First-principles data

Task: estimate the DFT-PBEsol result for the neutral point defect V_B in monoclinic lithium metaborate (calculated in a cell of 32 atoms).
Answer: average outward displacement of the defect's nearest neighbors 0.176 Å and maximum host-atom displacement 0.391 Å